Simulation summary

Task: estimate the r2SCAN ΔSCF on r2SCAN+rVV10 geometries result for a surface Ru atom (bonded to H, 6 Al and 4 Ru, and to C of the adsorbate; level with the adsorbate-free surface's top heavy atom; one of 4 alike) beside intact adsorbed Ta(NMe2)5 on pristine RuAl (110) facet (surface coverage 1.00 nm⁻²) (remark: its lab check passed, but had no case like this; at best metastable, as a reacted form is lower).
Answer: Ru 3d5/2 chemical shift referenced to the substrate's own Ru 3d5/2 line -0.04 eV, Ru 3d5/2 initial-state shift vs. the substrate line 0.06 eV and final-state relaxation term in BE(Ru 3d5/2) − BE(substrate Ru 3d5/2) -0.10 eV